We ran ωB97X-D3(BJ) on the reactant complex of the gas-phase oxygen transfer Mo(EtCp)2 + N2O → MoO(EtCp)2 + N2 (triplet) and found that its N-O distance (bond that the reaction breaks) is 1.18 Å, its N-O Mayer bond order (bond that the reaction breaks) is 1.70, its Mo-O distance (bond that the reaction forms) is 4.27 Å and its Mo-O Mayer bond order (bond that the reaction forms) is 0.00.